{"formula": "LaGa3O6", "sg": "C2/c, no. 15", "xc": "PET-MAD, harmonic, on a structure that the potential relaxed and DFT didn't", "lowest zone-center optical phonon frequency (MLIP, imaginary shown as negative) [cm⁻¹]": 68, "ω_max(Γ) (MLIP, no LO-TO splitting) [cm⁻¹]": 777, "MLIP-predicted frequency of the softest cell-doubling mode (negative for an unstable mode) [cm⁻¹]": 54, "largest imaginary phonon frequency from a machine-learning potential (given as negative, 0 if none) [cm⁻¹]": 0, "maximum phonon frequency (machine-learning potential) [cm⁻¹]": 780, "average phonon frequency from a machine-learning interatomic potential [cm⁻¹]": 351}